DFT results

At the r2SCAN+rVV10 level, a free-standing (100) film of 8 cation layers cut from rutile (P42/mnm) SnO2 (bare) (remark: this method missed its lab check) shows a change from the bulk in the spacing between cation layers 1 and 2 (counted from the surface, mean of both faces) of 1.3 %, a change from the bulk in the spacing between cation layers 2 and 3 (counted from the surface, mean of both faces) of 0.1 %, a change from the bulk in the spacing between cation layers 3 and 4 (counted from the surface, mean of both faces) of 0.2 % and a change from the bulk in the spacing between cation layers 4 and 5 (counted from the surface, mean of both faces) of 0.2 %.

According to ωB97X-D3(BJ), the H2O···Si(O)(OSiH3)2 reactant complex on the gas-phase reaction path to Si(OH)2(OSiH3)2 (singlet; second reactant: a molecular model of a silanone, which is an Si=O; surface modeled: silica) has an entropy at 298 K and 1 bar relative to the separated reactants of -139.3 J/(mol K) and a total Hirshfeld charge on the first reactant's atoms of 0.35 e.

At the LDA on r2SCAN+rVV10 geometries level, Sn substituting for Al at the 180° domain wall on (11-20) in wurtzite AlN (the armchair inversion boundary, charge +1, one defect per 107 Å² of wall, wall moving held flat) (remark: not checked against measurements; uncorrected for its images' field, which can attract the wall) shows a barrier for the wall to step through the defect (easier direction) of 1.832 eV, a barrier for the wall to step through the defect (harder direction) of 1.832 eV, a highest overall climb for the wall to pass the defect (easier direction) of 2.062 eV and a highest overall climb for the wall to pass the defect (harder direction) of 2.062 eV.

At the RPBE level, Sc substituting for Al at the asymmetric 35.4° grain boundary (1 -4 1)/(-11 -4 5) (Σ27) in L12 Al3Sc (lowest arrangement found, 3.76 antisite atoms per nm²) (remark: not checked against measurements) shows a segregation energy from a substitutional site in bulk Al3Sc (negative if bound) (mean per antisite atom) of -1.10 eV.

At the optB88-vdW//r2SCAN+rVV10 level, Mo(CO)6 adsorbed on a full inhibitor layer of HCOOH (bound by HCOOH + OH* → CHO2* + H2O; 4.5 per nm²), less one molecule per cell, on amorphous Al2O3 with 7.2 OH per nm² (1.11 nm² cell) (remark: not checked against measurements; one patch of a glass that a learned potential made; the slab has a lower form) shows a molecular adsorption energy (negative if bound) of -0.81 eV.

At the r2SCAN+rVV10//rev-vdW-DF2 level, the reaction cyclo[C(CCHO)CCHCHCH]* → cyclo[C(CCO)CCHCHCH]* + H* on Rh(211) (remark: not checked against measurements; the slab's lower magnetic state isn't used) shows a reaction energy (each species adsorbed separately) of -0.04 eV.

At the HSE06 ΔSCF on r2SCAN+rVV10 geometries level, a C atom (in a molecule with no bond to the surface; bonded to H, O and C) of intact adsorbed butanal on hydroxylated α-cristobalite SiO2(101) (single silanols, 4.9 OH/nm²) (coverage 0.61 per nm²) (remark: not checked against measurements; at best metastable, as a reacted form is lower; less sure, as electrons probably drifted into a level that the hole pulls down) shows a core-level C 1s binding-energy shift (relative to C bonded to H, O and C in gaseous butanal) of 0.39 eV.

According to rev-vdW-DF2, the reaction Ru(cod)(CO)3* + O* → Ru(cod)(CO)2* + CO2* on Ru(0001) (cod: 1,5-cyclooctadiene) (remark: this method missed its lab check; a ligand is bound by another atom than usual; only an estimate, as no saddle converged) has an activation barrier from the separately adsorbed reactants of 1.92 eV.

According to rev-vdW-DF2, O in place of one Ti atom 3.8 Å below the Si/Ti-terminated Ti5Si3(0001) surface (O relaxes off the site) (remark: this method missed its lab check on pure metals) has a substitution energy (O taken from gaseous H2O minus H2, Ti returned to solid Ti) of 2.47 eV.

At the r2SCAN level, the carbon–strontium complex (C_O–Sr_Hf) in monoclinic hafnium oxide (charge -1, at a 3-fold site of O, C1 symmetry, local vibrational mode: the only one, mainly a stretch of O-C) shows a share of the mode's kinetic energy (on the defect's C) of 0.72 and a share of the mode's kinetic energy (on an O 1.48 Å from the defect's C) of 0.22.

At the ωB97M-V without VV10//ωB97X-D3(BJ) level, gaseous In(SH)3 (name: tris(sulfanyl)indium) shows a dipole moment of 0.03 D.

At the LAK on r2SCAN geometries level, an O atom (bonded to 3 Ga; 2.76 Å from the defect) at interstitial H (charge -1; as a hydroxyl; nearest metals Ga at 2.4 Å, Ga at 2.6 Å, Ga at 2.7 Å, Ga at 2.8 Å and Ga at 2.9 Å) in non-crystalline Ga2O3 (remark: such values missed their lab check; a learned potential made the glass; metals trap two of the electrons, and in HSE06 such forms are almost never as stable as charge +1; includes a lasting rearrangement of the glass) shows a quadrupole coupling C_Q of ¹⁷O of 4.73 MHz.

According to HSE06 on r2SCAN geometries, an In atom (neighbours O at 2.10, 2.11, 2.15, 2.25, 2.29 and 2.63 Å; nearest metal Ga at 3.12 Å; 4.17 Å from the defect) at an O vacancy (charge +1; the missing O was bonded to 2 In and 1 Ga; nearest metals In at 1.7 Å, Ga at 1.8 Å, In at 2.5 Å, Ga at 2.9 Å and Zn at 3.0 Å) in amorphous In-Ga-Zn oxide (In:Ga:Zn = 2:3:1) (remark: a learned potential made the glass; this form is never the stable one in HSE06) has a net s spin on the atom (in its PAW sphere) of 0.003 electrons, a net p spin on the atom (in its PAW sphere) of 0.003 electrons and a net d spin on the atom (in its PAW sphere) of 0.001 electrons.

According to PBEsol + Landauer transport, C at the Σ11(113)[1-10] STGB in bcc Mo (interstitial, 3.04 solute atoms per nm²) (remark: the same calculation in r2SCAN missed its lab check on pure metals' clean boundaries; may not be converged) has a specific resistance added to the clean boundary's of 0.062 fΩ m², a specific resistance of 0.878 fΩ m², a mean electron reflection probability of 52.5 % and a Landauer conductance per area of 0.5976 ×10¹⁵ S/m².

According to LDA, perovskite BaTiO3 ((111) film at +2% biaxial strain, space group Cm) (remark: not checked against measurements) has a strain energy relative to the stress-free cell of 49.0 meV per formula unit and a mean in-plane stress (positive if tensile) of 6.0 GPa.

At the rev-vdW-DF2 level, the formation of AlH* and N(CH3)2* from AlH(N(CH3)2)* on the (110)-oriented W surface (remark: this method puts whole depositions too far uphill) shows a reaction energy (each species adsorbed separately) of 0.04 eV.